Crystal, Symmetry, System, Functional, Remark, Result
ThCr2Si2-type NpFe₂Ge₂, -, "(100) face, slab thickness = 4.0 Å", rev-vdW-DF2, -, electron work function 4.54 eV
rhombohedral Ga₄Al₂PAs₅, R3, -, HSE06, -, atomic volume 22.4 Å3/atom
TaNi6In, P4/mmm, -, r²SCAN, -, unit cell dimension a 3.662 Å; lattice parameter c 7.315 Å
hexagonal TaAu₅, P-62m, -, optB88-vdW, doubtful: it includes the strain energy of another functional's geometry, heat of formation -0.01 eV/atom
hexagonal Ni₅Si, P-62m, "Ag_Ni defect (next to 9 Ni and 3 Si), substitution level 1/30", GGA-PBEsol, -, D(E) averaged from about 0.4 eV below to about 0.4 eV above E_F 1.267 states/eV per atom
orthorhombic ScNiAlO₄, Imma, "neutral v_Sc defect, supercell of 28 atoms", r²SCAN, not the ground state; doubtful, total spin magnetic moment of the cell 10.96 μ_B; largest atomic spin magnetic moment 1.878 μ_B
ZrTiMoIr, F-43m, "neutral Mo-on-Ir antisite, 32-atom cell, from the pure elements", GGA-PBEsol, -, E_form 2.14 eV
cubic Sc₂Ir, Fd-3m, "W_Sc defect (6-fold site), substitution level 1/16", r²SCAN, -, substitutional energy 1.06 eV
YScTl2Te4, P2/m, "neutral Te vacancy (next to 1 Sc, 3 Tl and 2 Y), 32-atom cell", r²SCAN, -, mean outward relaxation of the nearest neighbours around the defect -0.199 Å; maximum atomic displacement in the host lattice 0.562 Å
trigonal Cs₃ClBr₂, P-3m1, "neutral Br_Cl defect, supercell of 24 atoms", r²SCAN+D3(BJ), -, calculated max. energy gap near E_F 5.062 eV; calculated HOMO-LUMO energy gap ΔE_HL 5.062 eV
Fe4Co6NiPd5, P-1, -, EAM (force field), -, bulk elastic modulus 171 GPa
orthorhombic K₂Li₄AsSb, Pmm2, "Te_Sb defect, substitution level 1/4", rSCAN, -, calculated max. energy gap near E_F 1.011 eV; calculated HOMO-LUMO energy gap ΔE_HL 0.000 eV
cubic Ba₂MgH₆, Fm-3m, -, rev-vdW-DF2, -, calculated smallest direct gap 2.471 eV
rhombohedral KRb₂TiCl₆, R-3, -, r²SCAN, doubtful, conduction-band effective mass 5.09 m0
L21 GdCu₂In, -, -, GGA-PBEsol, -, calculated band gap E_g 0.00 eV
orthorhombic Ga₄Al₄P₅As₃, Pmm2, "neutral P_Ga defect (site 2 of 4), supercell of 32 atoms", GGA-PBEsol, doubtful, total spin magnetic moment of the cell 0.210 μ_B; largest atomic spin magnetic moment 0.026 μ_B
monoclinic NbFeS₅, P2₁/m, "atomically thin sheet, layer count 2", rVV10, -, D(E) averaged from about 0.2 eV below to about 0.2 eV above E_F 0.443 states/eV per atom; spin polarization near the Fermi level -60.71 %; largest atomic spin magnetic moment 1.405 μ_B
cubic titanium orthosilicate (TiSiO₄), F-43m, "neutral v_Si defect, supercell of 24 atoms", r²SCAN, -, calculated max. energy gap near E_F 3.618 eV; calculated HOMO-LUMO energy gap ΔE_HL 0.000 eV
NaRhS2, P-3m1, -, WC, -, calculated band gap E_g 0.84 eV
YCuBC, P4/nmm, "(100) surface, 5.3 Å film", HISS, -, calculated band gap E_g 0.00 eV
chalcopyrite silver indium sulfide, -, "vanadium substitutional on indium, substitution level 1/10", r²SCAN, -, substitutional energy -0.50 eV
Ga3Al3NAs5, Pm, -, r²SCAN, -, D(E) averaged from about 0.4 eV below to about 0.4 eV above E_F 0.019 states/eV per atom
orthorhombic Pb₅Se₂Te₃, Immm, "(100) face, slab thickness = 8.9 Å", GGA-PBEsol, "doubtful: the cells may differ in a second way, such as a distortion that only some of them made, so their differences needn't come from the stated change", surface energy σ 0.33 J/m²
monoclinic Pb₄Se₃Te, P2₁/m, -, HSE06, -, atomic volume 30.6 Å3/atom